Calculated properties

Calculations on tetragonal Hf2MnRh (P4/mmm, no. 123) with r2SCAN meta-GGA yield an E_form of -0.54 eV/atom.
Calculations on tetragonal Cu2Pt9W (P4/mmm, no. 123) with r2SCAN meta-GGA yield an average QTAIM atomic volume of W of 12.2 Å³, an average QTAIM atomic volume of Pt of 16.0 Å³ and an average QTAIM atomic volume of Cu of 10.1 Å³.
With r²SCAN+rVV10, we obtain for rhombohedral Ba2RhZn (R3m, no. 160) a μ_Rh of 0.05 Bohr magnetons.
Calculations on tetragonal ordered Zr0.5Ti0.5Cu2 (P4/mmm, no. 123) with r2SCAN meta-GGA yield a volume-normalised absorption cross-section of a small spherical particle in water over 400–700 nm of 15 μm²/μm³ and a volume-normalised absorption cross-section of a small spherical particle in water over 700–1350 nm of 4.6 μm²/μm³.
With r2SCAN meta-GGA, we obtain for tetragonal AgF6LaZn (P4_2nm, no. 102) a Vzz(Zn) of 1.63 ×10²¹ V/m², an EFG asymmetry (Zn) of 0.42, a magnitude of the Zn quadrupole coupling constant of 4.80 MHz and a highest-frequency Zn NQR line of 1.40 MHz.
Calculations on monoclinic Ca5Ni2 (C2/c, no. 15) with r2SCAN meta-GGA yield a Ca 3d projected DOS at the Fermi level (states/eV per Ca atom) of 0.41 and a Ni 3d projected DOS at the Fermi level (states/eV per Ni atom) of 0.26.
Calculations on SmAsSe (P4/nmm) with r2SCAN meta-GGA yield an average QTAIM atomic volume of Sm of 17.6 Å³, an average QTAIM atomic volume of As of 23.9 Å³ and an average QTAIM atomic volume of Se of 28.4 Å³.
With r2SCAN meta-GGA, we obtain for cubic GdO6Ra2Ta (Fm-3m, no. 225) a VB effective density of states at room temperature of 1.4e+20 cm^-3, a ΔE to next VB (same spin) of 0.00 eV and an energy spacing ΔE between the α- and β-spin valence-band tops of 0.11 eV.
With r2SCAN meta-GGA, we obtain for Ca2ZnSbN (P4/mmm) a K0 of 70 GPa.
With r2SCAN meta-GGA, we obtain for cubic FeMoSb (F-43m, no. 216) a saturation magnetisation μ_0M_s of 0.22 T and a spin polarization at EF of 85 %.
With r2SCAN meta-GGA, we obtain for rhombohedral RhY2Zn16 (R3m, no. 160) an ε2^inter(0.5 eV) of 133, an ε2^inter(0.75 eV) of 71, an ε2^inter(1 eV) of 49, an ε2^inter(1.25 eV) of 33, an ε2^inter(1.5 eV) of 25 and an ε2^inter(2 eV) of 18.
With r2SCAN meta-GGA, we obtain for Mn5Sb2 (Ibam) a μ_Sb of -0.04 Bohr magnetons.
With r2SCAN meta-GGA, we obtain for orthorhombic Ge2Hf2IrRh (Pmc2_1, no. 26) a calculated band gap Eg of 0.00 eV.
With r²SCAN+rVV10, we obtain for RbSnSeS2 (P-1) an electron band mass of 0.63 m0.
Calculations on tetragonal As2CaMnRh (I-4m2, no. 119) with r2SCAN meta-GGA yield a Ca 3d projected DOS at the Fermi level (states/eV per Ca atom) of 0.19, a Mn 3d projected DOS at the Fermi level (states/eV per Mn atom) of 0.35, a Rh 4d projected DOS at the Fermi level (states/eV per Rh atom) of 0.63, an As 4s projected DOS at the Fermi level (states/eV per As atom) of 0.038 and an As 4p projected DOS at the Fermi level (states/eV per As atom) of 0.33.
With r2SCAN meta-GGA, we obtain for tetragonal AuHfPt (P4/nmm, no. 129) a R at λ = 450 nm of 49 %, a R at λ = 550 nm of 43 %, a R at λ = 633 nm of 38 % and a R at λ = 650 nm of 38 %.
Calculations on Pd4AuGa (Cmmm) with r2SCAN meta-GGA yield a nearest-neighbour Pd–Ga distance of 2.69 angstrom and a nearest-neighbour Pd–Au distance of 2.70 angstrom.
With r²SCAN shifted to the HSE06 gap, we obtain for double perovskite EuO6RuSr2 a nb(589 nm) of 2.41, a na(589 nm) of 2.42 and an index of refraction at 589 nm for light polarized perpendicular to the ab-plane of 2.52.
Calculations on monoclinic PaRb2SrTe4 (P2/m, no. 10) with r²SCAN+rVV10 yield a convex hull distance ΔE_hull of 1 meV/atom, a cohesive energy of 4.02 eV/atom, a crystal density of 5.21 g/cm³ and a formation energy with SOC of -1.449 eV/atom.
With r2SCAN meta-GGA, we obtain for cubic AuCs2F6Rb (Fm-3m, no. 225) a calculated direct gap Eg^dir of 1.66 eV and a calculated electronic band gap Eg with SOC included of 1.57 eV.
With r2SCAN meta-GGA, we obtain for Zr2Nb2Au (I4/mmm) a per-atom electron population of the occupied Zr(4d) states of 3.0, an EF-referenced center of mass of the occupied Zr 4d partial DOS of -1.84 eV, a per-atom electron population of the occupied Nb(4d) states of 4.3, an EF-referenced center of mass of the occupied Nb 4d partial DOS of -1.57 eV, a per-atom electron population of the occupied Au(5d) states of 9.5 and an EF-referenced center of mass of the occupied Au 5d partial DOS of -5.42 eV.
With r²SCAN+rVV10, we obtain for ZnSn3Sb4 (R3m) a product of resistivity and electron mean free path along the least favourable axis of 385 ×10⁻¹⁶ Ω m².
Calculations on orthorhombic potassium borofluoride with r2SCAN meta-GGA yield a K0 of 24 GPa.
With r2SCAN meta-GGA, we obtain for monoclinic Fe3Ni2Pt2 (C2/m, no. 12) (remark: metallic, and in good metals electrons carry most of the heat) a Pugh's ratio B/G of 3.19, a P-wave velocity VP of 4.82 km s⁻¹, a sound velocity vT (shear mode) of 2.27 km s⁻¹, a mean sound velocity vm of 2.55 km s⁻¹, a characteristic Debye temperature Θ of 325 K and a κ_min of 0.96 W/m-K.
With HSE06 hybrid DFT, we obtain for orthorhombic AsAuSe (Pca2_1, no. 29) a calculated direct gap Eg^dir of 1.03 eV, a calculated electronic band gap Eg with SOC included of 0.72 eV and a calculated Eg^dir (with SOC) of 0.96 eV.
With r2SCAN meta-GGA, we obtain for orthorhombic Fe5Zn (Cmmm, no. 65) a K0 of 160 GPa.
With r²SCAN shifted to the HSE06 gap, we obtain for rhombohedral Ga3GeNa3O8 (R-3m, no. 166) an ordinary refractive index at 589 nm of 1.80 and a refractive index n in the crystallographic c direction at λ = 589 nm of 1.72.
With r²SCAN + SOC, we obtain for tetragonal Ag2BaHg2O4 (P4/nbm, no. 125) a valence-band spin-splitting energy of 0.00 meV, a linear spin-splitting coefficient for holes of 0.00 eV Å, an energy separation of the spin-split conduction bands of 0.00 meV and a linear spin-splitting coefficient of the conduction band of 0.00 eV Å.
With r²SCAN+U+rVV10, we obtain for rhombohedral cesium hexabromotungstate(V) (R3m, no. 160) a Curie temperature TC of 12 K, a magnetic ordering temperature in the mean-field approximation of 16 K, a Curie–Weiss temperature of 16 K, a spin-wave bandwidth of 13 meV, a Dsw of 69 meV Å² and an exchange stiffness coefficient of 0.09 pJ/m.
With r²SCAN+rVV10, we obtain for monoclinic ordered Cs1.5K0.5AuBi (Pm, no. 6) a mean Bader charge on cesium atoms of 0.70 e, a mean Bader charge on potassium atoms of 0.76 e, a mean Bader charge on gold atoms of -0.71 e and a mean Bader charge on bismuth atoms of -0.72 e.
With r²SCAN+U, we obtain for trigonal CoF6LiSc (P-31c, no. 163) a fully spin-polarised energy range at the top of the valence band of 0.81 eV and an E_CBM(opposite spin) − E_CBM of 1.16 eV.
Calculations on orthorhombic Al4CoCuY2 (Amm2, no. 38) with r2SCAN meta-GGA yield a R at λ = 450 nm of 52 %, a R at λ = 550 nm of 53 %, a R at λ = 633 nm of 54 % and a R at λ = 650 nm of 55 %.